HfO2 (hafnia) (Pca2_1), C_O center, oxygen site having 4 hafnium neighbours, mean distance 2.18 Å, excess of spin-up over spin-down worth 0 μB at charge +4 and 1 μB at charge +3, charge +4 relaxed to a metastable form by HSE06 (remark: it has rearranged away from the named sites) => mass-weighted structural difference ΔQ = (Σ mi ΔR_i²)^½ between charge states +4 and +3 3.56 amu^½ Å, largest atomic displacement between the +4 and +3 charge states 0.21 Å
α-cristobalite SiO2(101) surface with 4.9 single silanol groups per nm², band of the torsion of OH bonded to Si (one mode per cell) at the reacting site after the step O-HfBr3* + H → O-HfBr2* + HBr (earlier: HfBr4 binds at O-H and loses Br as HBr), cell covering 1.6 square nanometres by r2SCAN+rVV10 (remark: not checked against measurements; the product may have lower forms) => infrared intensity I⊥ (per cell, field perpendicular to the surface plane) 0.6 km/mol
SiH2I on Ru/Si-terminated RuSi(110) (CsCl type) with 5.1 I/nm² precoverage, 0.97 nm² of surface per periodic cell by optB88-vdW//rev-vdW-DF2 (remark: the same calculation in rev-vdW-DF2 missed its lab check on clean surfaces) => reaction energy to form it from the gases SiH4, HI and H2 -1.32 eV, ΔE_ads relative to the clean surface (positive = weaker adsorption) 0.94 eV
individual Ag adatom at the Ru(0001) B-step with triangular microfacets by PBEsol => nearest-neighbour distance to Ru at the foot of the step 2.73 Å, Bader atomic charge at the step foot -0.04 e, absolute Hirshfeld spin moment at the foot of the step 0.00 μB